Simulation summary

crystal; symmetry; method; remark; energy of mixing from SiO2 and HfO2 in the P42/mnm structure [meV/atom]
HfSi3O8; Immm; LAK; doubtful: it includes the strain energy of another functional's geometry; 178.4